Calculated properties

Within r²SCAN, ZnAg2Cl4 (space group P21/m, no. 11) is found to have a volumetric mass density of 4.53 g cm⁻³, an E_hull (compound itself excluded from the hull) of 46 meV per atom and a cohesive energy E_c of 2.67 eV per atom.
Within r²SCAN, L12 Ni3Mn is found to have a volumetric mass density of 8.59 g cm⁻³, a cohesive energy E_c of 4.50 eV per atom and a DOS at E_F of 0.439 per eV per atom.